homogeneous gas-phase silylation step BCl3 + SiH4 → BCl2SiH3 + HCl; ωB97X-D3(BJ); B-Si distance (new bond in the first product) 2.02 Å; B-Si Mayer bond order (new bond in the first product) 0.96; Hirshfeld charge on the B in the first product 0.07 e; H-Cl distance (new bond in the second product) 1.28 Å; H-Cl Mayer bond order (new bond in the second product) 0.99